Computed values

- β-Si₃N₄(0001) with a mixed termination of 6.0 NH₂ nm⁻² and 6.0 NH nm⁻², etch step (*N)2(*NH)ZrF + HF(g) → (*N)2ZrF2···*NH2 (HF adding across the Zr-N back bond (to *NH); Zr in place of the reacting Si atom; the site also has a dative bond to *NH), 1.50 nm² slab model: r²SCAN+rVV10 (remark: not checked against measurements) initial-state adsorption energy E_ad (negative for binding) -0.81 eV, ΔE (separated reactants → product) -1.77 eV
- hydroxylated α-Al2O3(0001), with 15.3 bridging OH per nm², reaction O-AlH2(NMe3)* + H2O → O-AlH(OH)(NMe3)* + H2 (co-reactant's ligand exchange; following O-H* + AlH3(NMe3) → O-AlH2(NMe3)* + H2; the grafted Al is bonded to one O and one OH of the surface), 1.37 nm² cell: RPBE//r²SCAN+rVV10 (remark: not checked against measurements) reactant E_ad (negative for exothermic adsorption) -0.24 eV, energy of the separated products relative to the separated reactants -0.77 eV, energy of the separated products relative to the separated reactants for the best site identified -1.00 eV, ΔE (separated reactants → adsorbed products, before desorption) -0.75 eV, energy required to desorb the gaseous product -0.03 eV
- clean InSb (110), reaction Al(CH3)3(g) → Al(CH3)2* + CH3* (dissociative adsorption; Al(CH3)2 goes to the Sb atom and CH3 to the In atom) at two bonded surface atoms (bare In and bare Sb), lateral cell area of 1.80 nm²: RPBE//r²SCAN+rVV10 (remark: not checked against measurements) pre-reaction adsorption energy, negative when bound 0.22 eV, reaction energy ΔE, separated reactants → product 0.32 eV
- hydroxylated β-Ga2O3(010), with 5.8 terminal OH and 5.8 bridging OH per nm², reaction O-H* + Ga(NEt2)3 → O-Ga(NEt2)2* + HNEt2 (first ligand exchange), 1.37 nm² cell: RPBE//r²SCAN+rVV10 (remark: not checked against measurements) pre-reaction adsorption energy, negative when bound 0.61 eV, ΔE_rxn from the separated reactants to the separated products, at the most favourable site found -0.54 eV, reaction energy ΔE, separated reactants → adsorbed products (before desorption) 0.81 eV
- amorphous SiO₂ with a surface OH density of 4.1 nm⁻², etch step (*O)SiCl3 + Cl2(g) → *OCl + SiCl4(g) (Cl2 breaking the last Si-O back bond; once the site has reacted with 2 HCl), fourfold-coordinated Si, initially 1.61 Å from O and 2.01/2.03/2.04 Å from its Cl neighbors, 1.61 Å bond dissociates, 1.45 nm² simulation cell: HSE06-D3(BJ)//r²SCAN+rVV10 (remark: not checked against measurements; one patch of a glass that a learned potential made; one site of one small amorphous model; the surface is metastable, as it has a lower form) initial-state adsorption energy E_ad (negative for binding) -0.25 eV, energy of the separated products relative to the separated reactants 1.50 eV, overall reaction energy at the best site identified (reactants and products both separated) 1.39 eV, energy of the adsorbed products relative to the separated reactants 1.07 eV, E_des of the gaseous product 0.43 eV
- SrF₂ (111), ligand transfer F* + Sn(acac)2 → acac* + SnF(acac), which hands acac to a top Sr atom (originally bonded to 7 F), A = 1.29 nm² per surface cell: ωB97M-V//r²SCAN+rVV10 (remark: not checked against measurements) binding energy of the reactant on the surface before reaction (negative if bound) -1.21 eV, net reaction energy including product desorption, relative to the separated reactants 0.18 eV
- clean NiO(100) slab, etch step CCl4(g) → CCl3 (on 2 Ni) + Cl (on 1 Ni), where the CCl3 is held only through its Cl, with no bond from its C to the surface (CCl4 breaking its C-Cl bond), A = 1.38 nm² per surface cell: r²SCAN+rVV10 (remark: not checked against measurements; no Hubbard U) binding energy of the reactant on the surface before reaction (negative if bound) -0.85 eV, ΔE_rxn (separated reactants → product) -0.36 eV, energy of the lowest-lying product found for the same dissociation relative to the separated reactants (connectivity may differ from that written) -1.09 eV
- Si₀.₅Ge₀.₅(100)-(2×1) with one Cl per dimer atom, etch step (*Ge)2(*GeCl)SiCl + Cl(g) → (*Ge)2SiCl2 + *GeCl• (Cl• breaking the Si-Ge dimer bond, from the Si side), one Si at the site coordinated before the step to Cl at 2.04 Å and Ge at 2.38, 2.39 and 2.46 Å, 1.22 nm² simulation cell: HSE06-D3(BJ)//r²SCAN+rVV10 (remark: not checked against measurements; one random arrangement of the alloy; without the halogen atom's spin-orbit coupling) binding energy of the reactant on the surface before reaction (negative if bound) -0.20 eV, ΔE_rxn (separated reactants → product) -1.86 eV